First-principles data

BaPt2Zn2 (space group I4/mmm); DFT (r2SCAN); magnitude of the Zn quadrupole coupling constant: 6.55 MHz; highest NQR transition frequency for Zn: 1.96 MHz